Relaxed structures from a DFT study of interstitial H near the interface of pseudomorphic Ge on Si(001)

They can include metastable forms and reference structures, such as a clean host or a free molecule. Learned potentials proposed many of the starting structures, and made any amorphous part.

A periodic cell (Ge120HSi120, charge +1), relaxed in r2SCAN:
241
Lattice="12.174 0 0 0 12.174 0 0 0 33.8162" pbc="T T T"
Ge 7.918 0.614 0.707
Ge 11.569 1.828 0.71
Ge 3.046 3.046 0.711
Ge 6.699 4.263 0.712
Ge 10.351 5.482 0.709
Ge 1.828 6.698 0.711
Ge 5.481 7.916 0.71
Ge 9.133 9.134 0.71
Ge 0.613 10.348 0.707
Ge 4.264 11.567 0.71
Ge 0.009 0.001 2.167
Ge 3.657 1.22 2.171
Ge 7.311 2.437 2.172
Ge 10.962 3.656 2.169
Ge 2.439 4.872 2.172
Ge 6.092 6.091 2.171
Ge 9.745 7.308 2.171
Ge 1.22 8.525 2.172
Ge 4.873 9.741 2.171
Ge 8.529 10.964 2.167
Ge 1.832 0.61 3.625
Ge 5.484 1.828 3.625
Ge 9.138 3.046 3.624
Ge 0.612 4.265 3.626
Ge 4.265 5.484 3.625
Ge 7.919 6.7 3.624
Ge 11.569 7.917 3.628
Ge 3.046 9.133 3.626
Ge 6.702 10.358 3.618
Ge 10.36 11.563 3.619
Ge 6.091 0.003 5.085
Ge 9.759 1.217 5.073
Ge 1.22 2.436 5.08
Ge 4.879 3.657 5.079
Ge 8.533 4.874 5.081
Ge 0.004 6.09 5.085
Ge 3.655 7.308 5.085
Ge 7.32 8.537 5.072
Ge 10.962 9.743 5.088
Ge 2.439 10.959 5.086
Ge 7.938 0.596 6.521
Ge 11.575 1.827 6.545
Ge 3.05 3.048 6.529
Ge 6.705 4.266 6.534
Ge 10.354 5.483 6.545
Ge 1.827 6.703 6.544
Ge 5.489 7.942 6.519
Ge 9.136 9.135 6.546
Ge 0.615 10.35 6.545
Ge 4.264 11.564 6.545
Ge 0.003 0.001 8.006
Ge 3.644 1.224 7.992
Ge 7.352 2.431 7.967
Ge 10.969 3.655 8.001
Ge 2.434 4.864 7.99
Ge 6.123 6.124 7.965
Ge 9.75 7.31 8.004
Ge 1.22 8.525 8.007
Ge 4.872 9.742 8.009
Ge 8.526 10.959 8.008
Ge 5.527 1.768 9.399
Ge 4.267 5.558 9.397
Ge 1.836 0.593 9.467
Ge 9.146 3.045 9.466
Ge 0.613 4.282 9.466
Ge 7.925 6.71 9.464
Ge 11.569 7.923 9.467
Ge 3.044 9.129 9.467
Ge 6.697 10.349 9.467
Ge 10.352 11.564 9.468
Ge 5.197 3.763 10.684
Ge 9.717 1.208 10.926
Ge 1.143 2.411 10.899
Ge 8.563 4.887 10.919
Ge 0.005 6.1 10.93
Ge 3.661 7.314 10.942
Ge 7.311 8.528 10.93
Ge 10.954 9.741 10.933
Ge 2.425 10.946 10.936
Ge 6.085 12.167 10.94
H 3.952 3.355 11.662
Ge 7.906 0.598 12.396
Ge 11.521 1.811 12.408
Ge 6.767 4.287 12.428
Ge 10.367 5.491 12.4
Ge 1.826 6.705 12.386
Ge 5.486 7.926 12.391
Ge 9.131 9.132 12.395
Ge 0.6 10.344 12.396
Ge 4.25 11.557 12.385
Ge 2.714 2.936 12.64
Ge 3.646 1.141 13.927
Ge 7.299 2.416 13.86
Ge 10.939 3.653 13.861
Ge 2.384 4.93 13.927
Ge 6.076 6.106 13.86
Ge 9.733 7.308 13.859
Ge 1.214 8.523 13.86
Ge 4.867 9.742 13.86
Ge 8.516 10.95 13.86
Ge 12.161 12.163 13.862
Ge 5.478 1.834 15.334
Ge 9.117 3.043 15.323
Ge 4.267 5.475 15.332
Ge 7.909 6.697 15.319
Ge 11.559 7.914 15.317
Ge 3.039 9.13 15.316
Ge 6.691 10.347 15.318
Ge 10.336 11.562 15.321
Ge 1.79 0.576 15.357
Ge 0.56 4.267 15.357
Ge 9.732 1.216 16.783
Ge 1.207 2.432 16.793
Ge 4.861 3.651 16.797
Ge 8.51 4.871 16.784
Ge 12.148 6.102 16.806
Ge 3.646 7.308 16.783
Ge 7.297 8.522 16.783
Ge 10.949 9.737 16.783
Ge 2.423 10.932 16.807
Ge 6.084 12.169 16.785
Si 7.907 0.608 18.188
Si 11.553 1.824 18.192
Si 3.033 3.041 18.193
Si 6.691 4.262 18.192
Si 10.327 5.48 18.199
Si 1.819 6.696 18.188
Si 5.472 7.913 18.187
Si 9.123 9.129 18.186
Si 0.593 10.337 18.199
Si 4.256 11.564 18.189
Si 3.646 1.215 19.544
Si 7.298 2.433 19.543
Si 10.947 3.652 19.545
Si 2.427 4.87 19.544
Si 6.079 6.088 19.544
Si 9.725 7.307 19.549
Si 4.864 9.739 19.543
Si 8.516 10.955 19.541
Si 12.166 12.171 19.545
Si 1.209 8.515 19.55
Si 1.819 0.607 20.903
Si 5.472 1.826 20.902
Si 9.123 3.042 20.905
Si 0.6 4.26 20.903
Si 4.254 5.478 20.903
Si 7.902 6.697 20.907
Si 11.556 7.908 20.907
Si 3.038 9.13 20.903
Si 6.691 10.347 20.903
Si 10.34 11.564 20.904
Si 6.082 0 22.261
Si 9.733 1.216 22.263
Si 1.212 2.434 22.261
Si 4.864 3.652 22.261
Si 8.515 4.869 22.263
Si 12.167 6.084 22.265
Si 3.647 7.305 22.262
Si 7.297 8.523 22.265
Si 10.951 9.738 22.262
Si 2.43 10.956 22.262
Si 7.908 0.608 23.621
Si 11.56 1.826 23.62
Si 3.038 3.043 23.619
Si 6.69 4.261 23.621
Si 10.341 5.477 23.622
Si 1.821 6.696 23.62
Si 5.472 7.914 23.622
Si 9.126 9.13 23.621
Si 0.604 10.348 23.62
Si 4.256 11.565 23.62
Si 12.171 0 24.979
Si 3.649 1.218 24.978
Si 7.301 2.435 24.979
Si 10.953 3.651 24.98
Si 2.432 4.87 24.979
Si 6.083 6.087 24.979
Si 9.736 7.304 24.98
Si 1.214 8.522 24.979
Si 4.865 9.74 24.98
Si 8.518 10.957 24.98
Si 1.823 0.609 26.337
Si 5.475 1.827 26.337
Si 9.127 3.043 26.337
Si 0.606 4.261 26.337
Si 4.258 5.479 26.337
Si 7.91 6.696 26.337
Si 11.562 7.914 26.337
Si 3.04 9.131 26.337
Si 6.693 10.348 26.337
Si 10.345 11.566 26.337
Si 6.085 0.001 27.696
Si 9.738 1.218 27.696
Si 1.216 2.436 27.696
Si 4.868 3.653 27.696
Si 8.52 4.87 27.696
Si -0.001 6.088 27.696
Si 3.651 7.305 27.696
Si 7.303 8.523 27.696
Si 10.955 9.74 27.696
Si 2.433 10.958 27.696
Si 7.912 0.61 29.054
Si 11.564 1.827 29.054
Si 3.043 3.045 29.054
Si 6.695 4.262 29.054
Si 10.347 5.48 29.053
Si 1.825 6.697 29.054
Si 5.478 7.914 29.054
Si 9.13 9.132 29.054
Si 0.608 10.349 29.054
Si 4.26 11.566 29.054
Si 0.001 0.002 30.412
Si 3.653 1.219 30.412
Si 7.305 2.436 30.413
Si 10.958 3.655 30.412
Si 2.436 4.871 30.413
Si 6.087 6.088 30.413
Si 9.74 7.306 30.412
Si 1.218 8.524 30.412
Si 4.871 9.74 30.412
Si 8.522 10.958 30.412
Si 1.827 0.611 31.771
Si 5.479 1.828 31.772
Si 9.132 3.047 31.771
Si 0.61 4.263 31.771
Si 4.262 5.48 31.772
Si 7.914 6.697 31.772
Si 11.566 7.915 31.771
Si 3.045 9.132 31.771
Si 6.697 10.35 31.771
Si 10.349 11.567 31.771
Si 6.09 0.002 33.125
Si 9.743 1.221 33.123
Si 1.22 2.437 33.125
Si 4.872 3.654 33.126
Si 8.524 4.872 33.126
Si 0.003 6.09 33.125
Si 3.654 7.306 33.126
Si 7.307 8.524 33.125
Si 10.959 9.742 33.124
Si 2.439 10.958 33.123

A periodic cell (Ge120HSi120, charge +1), relaxed in r2SCAN:
241
Lattice="12.174 0 0 0 12.174 0 0 0 33.8162" pbc="T T T"
Ge 7.919 0.614 0.709
Ge 11.571 1.832 0.71
Ge 3.049 3.05 0.71
Ge 6.702 4.268 0.709
Ge 10.354 5.483 0.711
Ge 1.832 6.702 0.711
Ge 5.484 7.919 0.711
Ge 9.136 9.136 0.71
Ge 0.614 10.353 0.711
Ge 4.265 11.572 0.708
Ge 0.004 0.007 2.17
Ge 3.658 1.225 2.17
Ge 7.312 2.443 2.168
Ge 10.962 3.658 2.172
Ge 2.441 4.876 2.172
Ge 6.093 6.093 2.171
Ge 9.745 7.31 2.171
Ge 1.223 8.528 2.173
Ge 4.873 9.747 2.168
Ge 8.526 10.963 2.171
Ge 1.83 0.617 3.624
Ge 5.486 1.839 3.621
Ge 9.136 3.049 3.626
Ge 0.614 4.268 3.626
Ge 4.266 5.487 3.626
Ge 7.919 6.702 3.625
Ge 11.569 7.921 3.626
Ge 3.049 9.14 3.626
Ge 6.696 10.358 3.622
Ge 10.352 11.574 3.625
Ge 6.097 0.016 5.077
Ge 9.744 1.224 5.086
Ge 1.221 2.442 5.083
Ge 4.877 3.662 5.083
Ge 8.527 4.875 5.084
Ge 0.002 6.094 5.082
Ge 3.659 7.314 5.083
Ge 7.302 8.531 5.075
Ge 10.959 9.749 5.082
Ge 2.44 10.967 5.082
Ge 7.917 0.618 6.544
Ge 11.571 1.833 6.541
Ge 3.05 3.049 6.536
Ge 6.701 4.268 6.542
Ge 10.352 5.484 6.541
Ge 1.829 6.709 6.535
Ge 5.484 7.921 6.541
Ge 9.123 9.149 6.529
Ge 0.611 10.362 6.536
Ge 4.269 11.59 6.529
Ge 0.004 0.009 8.003
Ge 3.659 1.231 8.002
Ge 7.31 2.444 8.003
Ge 10.957 3.657 8.001
Ge 2.439 4.88 7.987
Ge 6.096 6.094 8.002
Ge 9.719 7.318 7.978
Ge 1.22 8.535 7.991
Ge 4.891 9.769 7.978
Ge 8.525 10.966 8.003
Ge 0.622 4.263 9.447
Ge 4.262 5.474 9.448
Ge 11.537 7.953 9.423
Ge 3.055 9.183 9.42
Ge 1.831 0.624 9.458
Ge 5.485 1.833 9.462
Ge 9.135 3.05 9.464
Ge 7.918 6.701 9.466
Ge 6.702 10.356 9.464
Ge 10.35 11.579 9.46
Ge 6.096 0.007 10.925
Ge 9.738 1.224 10.925
Ge 1.204 2.442 10.924
Ge 4.893 3.665 10.924
Ge 8.53 4.874 10.925
Ge 12.103 6.096 10.856
Ge 3.717 7.359 10.854
Ge 7.31 8.527 10.924
Ge 10.95 9.754 10.922
Ge 2.441 10.975 10.923
Ge 1.723 7.028 12.14
Ge 7.92 0.609 12.389
Ge 11.56 1.834 12.387
Ge 3.076 2.971 12.354
Ge 6.714 4.253 12.392
Ge 10.345 5.491 12.398
Ge 5.492 7.914 12.396
Ge 9.131 9.14 12.387
Ge 0.599 10.392 12.376
Ge 4.278 11.545 12.381
H 2.152 5.784 13.111
Ge 10.955 3.655 13.844
Ge 6.103 6.079 13.842
Ge 9.734 7.316 13.849
Ge 12.17 0.023 13.859
Ge 3.675 1.176 13.865
Ge 7.317 2.429 13.854
Ge 1.199 8.596 13.886
Ge 4.888 9.735 13.854
Ge 8.528 10.96 13.852
Ge 2.55 4.545 14.095
Ge 1.833 0.595 15.316
Ge 5.498 1.815 15.316
Ge 9.137 3.043 15.315
Ge 7.918 6.696 15.314
Ge 11.554 7.905 15.315
Ge 3.07 9.129 15.315
Ge 6.71 10.345 15.315
Ge 10.352 11.563 15.313
Ge 0.557 4.215 15.38
Ge 4.344 5.474 15.381
Ge 9.746 1.213 16.779
Ge 1.221 2.391 16.817
Ge 4.909 3.618 16.818
Ge 8.531 4.869 16.777
Ge 0.011 6.097 16.793
Ge 3.653 7.307 16.794
Ge 7.312 8.52 16.779
Ge 10.963 9.738 16.78
Ge 2.443 10.947 16.784
Ge 6.098 12.165 16.783
Si 7.923 0.603 18.185
Si 11.56 1.804 18.205
Si 3.054 3.035 18.195
Si 6.727 4.252 18.206
Si 10.353 5.475 18.186
Si 1.835 6.691 18.197
Si 5.49 7.912 18.186
Si 9.138 9.126 18.184
Si 0.615 10.339 18.185
Si 4.27 11.561 18.184
Si 3.663 1.208 19.546
Si 10.965 3.648 19.542
Si 2.445 4.862 19.547
Si 6.097 6.084 19.543
Si 9.747 7.301 19.541
Si 1.225 8.519 19.546
Si 4.878 9.736 19.542
Si 8.531 10.951 19.54
Si 7.324 2.423 19.553
Si 0.006 12.157 19.552
Si 1.834 0.602 20.904
Si 5.489 1.821 20.904
Si 9.145 3.038 20.91
Si 0.616 4.256 20.903
Si 4.272 5.475 20.903
Si 7.922 6.694 20.902
Si 11.572 7.908 20.903
Si 3.053 9.127 20.902
Si 6.705 10.345 20.901
Si 10.353 11.554 20.908
Si 9.752 1.211 22.265
Si 1.226 2.43 22.262
Si 4.879 3.648 22.262
Si 8.53 4.867 22.262
Si 0.008 6.083 22.262
Si 3.661 7.301 22.261
Si 7.313 8.52 22.261
Si 10.963 9.732 22.266
Si 2.444 10.952 22.264
Si 6.097 12.169 22.262
Si 7.922 0.606 23.621
Si 11.576 1.822 23.623
Si 3.052 3.041 23.619
Si 6.704 4.259 23.62
Si 10.356 5.476 23.62
Si 1.834 6.693 23.619
Si 5.486 7.911 23.619
Si 9.137 9.126 23.623
Si 0.617 10.344 23.621
Si 4.27 11.562 23.621
Si 3.661 1.216 24.979
Si 7.313 2.433 24.979
Si 10.965 3.65 24.979
Si 2.443 4.867 24.978
Si 6.095 6.085 24.979
Si 9.747 7.301 24.981
Si 1.226 8.519 24.98
Si 4.878 9.737 24.979
Si 8.53 10.954 24.98
Si 0.01 12.171 24.981
Si 1.835 0.608 26.338
Si 5.486 1.826 26.337
Si 9.138 3.043 26.337
Si 0.616 4.26 26.337
Si 4.268 5.478 26.337
Si 7.92 6.695 26.338
Si 11.573 7.912 26.338
Si 3.051 9.13 26.337
Si 6.703 10.347 26.338
Si 10.356 11.565 26.338
Si 6.094 0 27.696
Si 9.747 1.217 27.696
Si 1.225 2.435 27.696
Si 4.877 3.652 27.696
Si 8.529 4.869 27.696
Si 0.008 6.087 27.696
Si 3.66 7.304 27.696
Si 7.312 8.522 27.696
Si 10.964 9.739 27.696
Si 2.443 10.956 27.696
Si 7.92 0.61 29.054
Si 11.572 1.828 29.054
Si 3.05 3.045 29.054
Si 6.702 4.262 29.054
Si 10.355 5.48 29.054
Si 1.833 6.697 29.054
Si 5.485 7.914 29.054
Si 9.138 9.132 29.054
Si 0.616 10.349 29.054
Si 4.268 11.567 29.054
Si 0.007 0.002 30.412
Si 3.659 1.219 30.412
Si 7.311 2.437 30.412
Si 10.963 3.654 30.413
Si 2.442 4.872 30.413
Si 6.094 6.089 30.413
Si 9.746 7.307 30.413
Si 1.224 8.524 30.413
Si 4.876 9.741 30.413
Si 8.529 10.959 30.413
Si 1.832 0.613 31.771
Si 5.484 1.83 31.771
Si 9.137 3.047 31.771
Si 0.615 4.265 31.772
Si 4.267 5.482 31.772
Si 7.92 6.7 31.771
Si 11.572 7.916 31.772
Si 3.05 9.134 31.772
Si 6.702 10.351 31.772
Si 10.354 11.569 31.772
Si 6.093 0.004 33.125
Si 9.745 1.222 33.125
Si 1.223 2.439 33.125
Si 4.876 3.656 33.125
Si 8.529 4.874 33.125
Si 0.007 6.091 33.126
Si 3.659 7.308 33.126
Si 7.311 8.526 33.126
Si 10.963 9.743 33.126
Si 2.44 10.961 33.125

A periodic cell (Ge120HSi120, net moment 1 μB), relaxed in r2SCAN:
241
Lattice="12.174 0 0 0 12.174 0 0 0 33.8162" pbc="T T T"
Ge 7.92 0.616 0.706
Ge 11.571 1.829 0.71
Ge 3.048 3.046 0.712
Ge 6.701 4.264 0.711
Ge 10.353 5.483 0.709
Ge 1.83 6.698 0.712
Ge 5.482 7.916 0.711
Ge 9.136 9.134 0.71
Ge 0.617 10.348 0.705
Ge 4.266 11.568 0.71
Ge 0.016 0 2.164
Ge 3.66 1.221 2.173
Ge 7.313 2.439 2.174
Ge 10.964 3.657 2.171
Ge 2.441 4.873 2.173
Ge 6.094 6.091 2.172
Ge 9.747 7.309 2.172
Ge 1.222 8.525 2.172
Ge 4.875 9.743 2.172
Ge 8.534 10.967 2.166
Ge 1.835 0.611 3.627
Ge 5.487 1.829 3.627
Ge 9.142 3.047 3.626
Ge 0.616 4.265 3.628
Ge 4.268 5.485 3.626
Ge 7.922 6.7 3.626
Ge 11.572 7.917 3.63
Ge 3.048 9.134 3.626
Ge 6.707 10.362 3.615
Ge 10.369 11.562 3.616
Ge 6.097 0.003 5.084
Ge 9.77 1.215 5.068
Ge 1.224 2.437 5.084
Ge 4.882 3.659 5.081
Ge 8.535 4.874 5.084
Ge 0.007 6.09 5.088
Ge 3.659 7.31 5.084
Ge 7.324 8.54 5.066
Ge 10.967 9.744 5.089
Ge 2.442 10.959 5.087
Ge 7.95 0.595 6.512
Ge 11.579 1.828 6.548
Ge 3.055 3.049 6.535
Ge 6.708 4.267 6.537
Ge 10.358 5.481 6.549
Ge 1.832 6.702 6.546
Ge 5.496 7.946 6.514
Ge 9.139 9.135 6.545
Ge 0.618 10.353 6.55
Ge 4.269 11.566 6.544
Ge 0.009 0.004 8.012
Ge 3.651 1.223 7.995
Ge 7.36 2.426 7.96
Ge 10.973 3.655 8.008
Ge 2.44 4.867 7.996
Ge 6.126 6.131 7.964
Ge 9.753 7.311 8.006
Ge 1.224 8.525 8.009
Ge 4.875 9.742 8.009
Ge 8.529 10.959 8.006
Ge 5.541 1.77 9.39
Ge 4.281 5.559 9.393
Ge 1.841 0.603 9.473
Ge 9.144 3.046 9.466
Ge 0.622 4.276 9.472
Ge 7.928 6.708 9.465
Ge 11.573 7.92 9.469
Ge 3.048 9.13 9.469
Ge 6.7 10.351 9.467
Ge 10.352 11.566 9.468
Ge 5.197 3.756 10.663
Ge 9.713 1.208 10.927
Ge 1.151 2.414 10.919
Ge 8.561 4.886 10.921
Ge 0.012 6.098 10.932
Ge 3.664 7.31 10.939
Ge 7.312 8.527 10.929
Ge 10.954 9.74 10.932
Ge 2.425 10.948 10.936
Ge 6.081 12.169 10.937
H 3.948 3.349 11.656
Ge 7.899 0.599 12.395
Ge 11.521 1.811 12.405
Ge 6.758 4.284 12.41
Ge 10.371 5.488 12.4
Ge 1.831 6.703 12.389
Ge 5.487 7.924 12.392
Ge 9.131 9.131 12.395
Ge 0.6 10.345 12.398
Ge 4.248 11.562 12.387
Ge 2.71 2.941 12.669
Ge 3.635 1.139 13.933
Ge 7.292 2.421 13.855
Ge 10.942 3.651 13.861
Ge 2.373 4.929 13.936
Ge 6.072 6.096 13.855
Ge 9.734 7.305 13.858
Ge 1.213 8.521 13.86
Ge 4.864 9.742 13.858
Ge 8.513 10.951 13.858
Ge 12.159 12.164 13.861
Ge 5.474 1.831 15.329
Ge 9.114 3.043 15.317
Ge 4.261 5.478 15.33
Ge 7.904 6.694 15.314
Ge 11.557 7.912 15.318
Ge 3.037 9.131 15.316
Ge 6.689 10.347 15.317
Ge 10.334 11.561 15.319
Ge 1.788 0.569 15.358
Ge 0.554 4.272 15.362
Ge 9.729 1.216 16.78
Ge 1.205 2.431 16.79
Ge 4.858 3.65 16.792
Ge 8.507 4.869 16.781
Ge 12.139 6.102 16.815
Ge 3.641 7.308 16.786
Ge 7.293 8.519 16.78
Ge 10.947 9.736 16.784
Ge 2.416 10.929 16.813
Ge 6.079 12.17 16.784
Si 7.905 0.607 18.186
Si 11.552 1.824 18.19
Si 3.03 3.04 18.192
Si 6.687 4.261 18.189
Si 10.319 5.482 18.204
Si 1.814 6.696 18.192
Si 5.469 7.914 18.187
Si 9.119 9.127 18.185
Si 0.588 10.333 18.206
Si 4.252 11.562 18.191
Si 3.643 1.215 19.543
Si 7.295 2.433 19.541
Si 10.944 3.651 19.543
Si 2.424 4.869 19.542
Si 6.076 6.088 19.543
Si 4.863 9.738 19.544
Si 8.513 10.954 19.54
Si 12.163 12.171 19.544
Si 9.718 7.307 19.552
Si 1.203 8.512 19.553
Si 1.817 0.607 20.901
Si 5.47 1.826 20.902
Si 9.12 3.041 20.904
Si 0.598 4.26 20.901
Si 4.251 5.478 20.901
Si 7.896 6.698 20.909
Si 11.551 7.906 20.908
Si 3.035 9.129 20.902
Si 6.689 10.347 20.903
Si 10.338 11.563 20.902
Si 6.08 0 22.261
Si 9.731 1.215 22.262
Si 1.209 2.434 22.261
Si 4.862 3.652 22.26
Si 8.513 4.869 22.262
Si 12.164 6.082 22.266
Si 3.644 7.304 22.262
Si 7.293 8.523 22.267
Si 10.948 9.737 22.263
Si 2.428 10.956 22.262
Si 7.906 0.608 23.62
Si 11.558 1.825 23.62
Si 3.036 3.044 23.619
Si 6.688 4.261 23.62
Si 10.339 5.475 23.622
Si 1.819 6.695 23.62
Si 5.468 7.914 23.623
Si 9.123 9.13 23.622
Si 0.602 10.347 23.62
Si 4.254 11.566 23.619
Si 12.169 0 24.978
Si 3.648 1.218 24.978
Si 7.299 2.435 24.979
Si 10.95 3.65 24.979
Si 2.43 4.87 24.978
Si 6.082 6.088 24.979
Si 9.734 7.304 24.979
Si 1.212 8.522 24.978
Si 4.863 9.741 24.98
Si 8.516 10.957 24.98
Si 1.822 0.609 26.336
Si 5.474 1.827 26.337
Si 9.126 3.043 26.338
Si 0.604 4.261 26.336
Si 4.257 5.479 26.337
Si 7.909 6.696 26.337
Si 11.562 7.914 26.337
Si 3.038 9.132 26.337
Si 6.691 10.349 26.338
Si 10.344 11.566 26.337
Si 6.085 0.001 27.696
Si 9.737 1.218 27.696
Si 1.216 2.436 27.695
Si 4.868 3.653 27.696
Si 8.52 4.87 27.696
Si 12.172 6.088 27.695
Si 3.65 7.306 27.695
Si 7.303 8.522 27.695
Si 10.955 9.74 27.696
Si 2.432 10.958 27.696
Si 7.911 0.61 29.054
Si 11.564 1.828 29.053
Si 3.042 3.045 29.053
Si 6.694 4.262 29.054
Si 10.347 5.48 29.053
Si 1.825 6.697 29.053
Si 5.478 7.914 29.053
Si 9.129 9.132 29.053
Si 0.607 10.35 29.054
Si 4.259 11.566 29.054
Si 0.001 0.002 30.412
Si 3.653 1.22 30.412
Si 7.305 2.437 30.413
Si 10.958 3.655 30.411
Si 2.436 4.872 30.412
Si 6.087 6.089 30.413
Si 9.74 7.306 30.412
Si 1.219 8.524 30.412
Si 4.872 9.74 30.411
Si 8.522 10.959 30.413
Si 1.828 0.611 31.771
Si 5.48 1.828 31.772
Si 9.133 3.048 31.771
Si 0.611 4.263 31.771
Si 4.263 5.48 31.773
Si 7.914 6.698 31.772
Si 11.567 7.915 31.771
Si 3.047 9.131 31.77
Si 6.697 10.35 31.772
Si 10.349 11.568 31.771
Si 6.091 0.003 33.125
Si 9.745 1.223 33.123
Si 1.222 2.438 33.125
Si 4.874 3.654 33.126
Si 8.526 4.873 33.125
Si 0.004 6.09 33.124
Si 3.656 7.306 33.126
Si 7.308 8.525 33.126
Si 10.96 9.742 33.124
Si 2.442 10.958 33.122
